Simulation summary

Within optB88-vdW//rev-vdW-DF2, ZnF2/Mo(110) (remark: the same calculation in rev-vdW-DF2 missed its lab check; an adsorbate has partly split; some starts fell apart, so it may be short-lived) is found to have an adsorption energy (negative values indicate binding) of -2.80 eV and an energy of formation from Zn(s), HF(g) and H2(g) of -2.49 eV.

Within GGA-PBEsol, a coherently strained Ir monolayer on Rh(111) (remark: the added element's arrangement is assumed) is found to have an electron work function of 5.6 eV.

the aqueous cleavage of the Si-N bond of Si(NH2)(OH)2-NH2 (a cluster model of silicon nitride) by OH⁻ (3 further explicit waters, etchant at 1 mol/L, associative path) was studied in ωB97M-V/SMD//B3LYP-D4 (remark: this method missed its lab check), where its Eel(reactant complex) − Eel(separated reactants) equals -70.8 kJ mol⁻¹, its relative electronic energy of TS1 (Si–O formation and H transfer, separated reactants set to zero) equals -18.8 kJ mol⁻¹, its ΔE_elec of the first intermediate (adduct) vs. separated reactants equals -62.9 kJ mol⁻¹, its TS2 electronic energy (H transfer, vs. free reactants) equals -42.6 kJ mol⁻¹, its Eel(INT2, adduct) − Eel(separated reactants) equals -69.2 kJ mol⁻¹ and its electronic energy of the hydrogen-transfer transition state (TS3) referenced to the infinitely separated reactants equals -56.7 kJ mol⁻¹.

LaScO3 in its perovskite form (epitaxial (001) film, +1% in-plane biaxial strain, P21/m symmetry) was studied in r2SCAN+rVV10 (remark: not checked against measurements), where its elastic strain energy relative to the stress-free state equals 13.0 meV per formula unit and its average biaxial stress (+ tensile, − compressive) equals 3.0 GPa.